Simulation summary

amorphous Ge13Sb5Se82 / r²SCAN with HSE06's shift (remark: a learned potential made the glass) / refractive index at a wavelength of 1550 nm: 2.690
amorphous Sb18Ge14Te51Se17 / r²SCAN with HSE06's shift (remark: a learned potential made the glass) / refractive index at a wavelength of 1550 nm: 4.200
amorphous Ge17Se83 / r²SCAN with HSE06's shift (remark: a learned potential made the glass) / refractive index at a wavelength of 1550 nm: 2.470
amorphous Ge34Sn13Se53 / r²SCAN with HSE06's shift (remark: a learned potential made the glass) / refractive index at a wavelength of 1550 nm: 3.437
amorphous Sb36Ge8Te56 / r²SCAN with HSE06's shift (remark: a learned potential made the glass) / refractive index at a wavelength of 1550 nm: 5.142
amorphous Ge20Si16Sb7Se57 / r²SCAN with HSE06's shift (remark: a learned potential made the glass) / refractive index at a wavelength of 1550 nm: 2.752
amorphous As31Ge10Se59 / r²SCAN with HSE06's shift (remark: a learned potential made the glass) / refractive index at a wavelength of 1550 nm: 2.783
amorphous Sb23As19Se58 / r²SCAN with HSE06's shift (remark: a learned potential made the glass) / refractive index at a wavelength of 1550 nm: 3.089